Computed values

1. uncharged 180° domain wall in an SnS-type monolayer of SnS, at +2% strain along the armchair axis with the other axis held, started between two rows, two walls per 10 cells: DFT (PBEsol) (remark: not checked against measurements; the walls overlap; the wall may be at a saddle, and functionals differ widely) wall energy (negative if stripes are preferred) 12.32 meV/Å, peak polar displacement between the walls as a share of the uniform layer's 0.84
2. uncharged 180° domain wall in an NbOI2-type monolayer of NbOBr2, at +2% strain along the metal-oxygen chain axis with the other axis held, started within a pair of chains, two walls per 4 cells: r²SCAN+rVV10 (remark: not checked against measurements; the wall may be at a saddle, and functionals differ widely) wall energy (negative if stripes are preferred) 1.82 meV/Å, wall width (from the steepest gradient between rows) 3.0 Å, peak polar displacement between the walls as a share of the uniform layer's 1
3. uncharged 180° domain wall in a CuInP2S6-type monolayer of CuInP2Se6, at +4% biaxial strain, started between two rows of mobile ions, two walls per 2 cells: DFT (PBEsol) (remark: not checked against measurements; the wall may be at a saddle, and functionals differ widely) wall energy (negative if stripes are preferred) -8.52 meV/Å, peak polar displacement between the walls as a share of the uniform layer's 1.04
4. uncharged 180° domain wall in a CuInP2S6-type monolayer of CuInP2S6, at +2% biaxial strain, started between two rows of mobile ions, two walls per 2 cells: r²SCAN+rVV10 (remark: not checked against measurements; the wall may be at a saddle, and functionals differ widely) wall energy (negative if stripes are preferred) -9.88 meV/Å, peak polar displacement between the walls as a share of the uniform layer's 1.03
5. uncharged 180° domain wall in an SnS-type monolayer of SnSe, at +4% strain along the armchair axis with the other axis held, started between two rows, two walls per 10 cells: DFT (LDA) (remark: not checked against measurements; the walls overlap; the wall may be at a saddle, and functionals differ widely) wall energy (negative if stripes are preferred) 14.87 meV/Å, peak polar displacement between the walls as a share of the uniform layer's 0.79